Calculated properties

crystal; space group; functional; remark; result
NaAm(CO3)2; #26; r2SCAN; -; average electron effective mass 8.60 m0
Zn3Ta2O8; C2/c; r2SCAN shifted to the HSE06 gap; -; "long-wavelength refractive index 1.98; ion-clamped dielectric constant 3.94; RI at 589 nm 2.02; birefringence in the long-wavelength limit 0.028; Δn(589 nm) 0.029; Abbe number V_d 36"
Ca5Sn3S11; #2; r2SCAN+rVV10; -; "average Bader volume of Ca 14.1 Å3; average Bader volume of Sn 18.6 Å3; average Bader volume of S 32.2 Å3"
In2Te3; C2/m; r2SCAN+rVV10 shifted to the HSE06 gap; -; "refractive index along the a axis at 589 nm 3.49; n_b(589 nm) 3.81; RI (λ = 589 nm, ⊥ ab plane) 4.35"
CaCuIn6; #123; r2SCAN; -; "number of 3d electrons per copper atom in filled states 9.7; barycentre of the filled part of the Cu 3d band referenced to the Fermi energy -3.58 eV; number of 5s electrons per indium atom in filled states 1.1; barycentre of the filled part of the In 5s band referenced to the Fermi energy -5.94 eV; number of 5p electrons per indium atom in filled states 2.2; barycentre of the filled part of the In 5p band referenced to the Fermi energy -3.35 eV"
Ba2ZnGa; #11; r2SCAN; -; "avg. Bader charge (Ba) 1.01 e; avg. Bader charge (Zn) -0.85 e; avg. Bader charge (Ga) -1.16 e"
Ga8Al; #2; r2SCAN; -; "plasma frequency ω_p 8.88 eV; RMS Fermi velocity 12.8 ×10⁵ m/s; ρλ 8.54 ×10⁻¹⁶ Ω m²; minimum plasma frequency 8.16 eV; max. plasma freq. 9.46 eV; product of resistivity and electron mean free path along the most favourable axis 7.82 ×10⁻¹⁶ Ω m²"
KCeNbO5; #15; r2SCAN shifted to the HSE06 gap; -; "direct-transition absorption onset at α = 1 × 10⁴ cm⁻¹ 4.53 eV; calculated absorption edge offset above E_g 0.54 eV; direct-transition absorption onset at α = 10 × 10⁴ cm⁻¹ 4.82 eV; direct optical absorption coefficient α at λ = 589 nm 0.00 per μm; ideal solar cell efficiency for a 0.5 μm thick absorber with direct absorption only 0.0 %"
Y5PdAl4; #123; r2SCAN; -; E_form -0.53 eV atom⁻¹
Ca2UPuN4; P2/m; r2SCAN; -; V/N 15.2 A^3/atom
SmSeCl; #59; r2SCAN+rVV10; -; "d_NN(Sm–Cl) 2.73 angstrom; d_NN(Sm–Se) 2.88 angstrom"
TiTaPdPt; #99; r2SCAN; -; "Ti 3d contribution to N(E_F) in states per eV per Ti atom 0.58; Ta 5d contribution to N(E_F) in states per eV per Ta atom 0.58; Pd 4d contribution to N(E_F) in states per eV per Pd atom 0.18; Pt 5d contribution to N(E_F) in states per eV per Pt atom 0.20"
ZrTaSe4; #10; r2SCAN+rVV10; -; total DOS at the Fermi energy calculated with SOC 0.36 per eV per atom
RbInCl2F2; #123; r2SCAN+rVV10; -; "electric field gradient V_zz at F 13.5 ×10²¹ V/m²; F quadrupolar asymmetry parameter η_Q 0.05"
Y2MnPd9; #123; r2SCAN; metallic, and in good metals electrons carry most of the heat; "ratio of bulk to shear moduli (K/G) 2.75; longitudinal wave speed c_L 4.60 km/s; transverse wave speed c_T 2.28 km/s; v_m 2.55 km/s; Θ_D 299 K; theoretical minimum κ_L 0.79 W m⁻¹ K⁻¹"
KTi2F7; #10; r2SCAN+U; -; "mean-field critical temperature 52 K; Curie-Weiss temperature θ_CW -50 K; total magnon bandwidth W_mag 27 meV; speed of the fastest magnons 15 km/s; minimum spin-wave velocity 2.3 km/s"